near-interface V_O–Cl defect in the o-HfO2(100)/a-SiO2 stack, at a depth of 0.7 Å in orthorhombic HfO2, measured from interface 1 by r²SCAN (remark: one site in one model; a metastable level in HSE06; the same calculation in HSE06 missed its lab check) -> ε(+1/0) above the valence band of orthorhombic-phase HfO2 4.74 eV, ε(0/-1) above the valence band of orthorhombic-phase HfO2 4.65 eV